Calculated properties

[r2SCAN meta-GGA] MoCrB [Pnma]: second-order elastic constant C11 = 536 GPa, second-order elastic constant C12 = 238 GPa, second-order elastic constant C13 = 190 GPa, second-order elastic constant C22 = 511 GPa, second-order elastic constant C23 = 183 GPa, second-order elastic constant C33 = 539 GPa
[r2SCAN+rVV10] ordered AgTe0.5Se0.5S [Cc]: second-order elastic constant C11 = 51.6 GPa, second-order elastic constant C12 = 30.8 GPa, second-order elastic constant C13 = 14.8 GPa, second-order elastic constant C22 = 69.5 GPa, second-order elastic constant C23 = 22.6 GPa, second-order elastic constant C33 = 33.1 GPa